Simulation summary

compound; space group; functional; density of states within about 0.4 eV of the Fermi energy [states/eV per atom]
Sn2Au3Sb; C2/c, monoclinic; r2SCAN; 0.371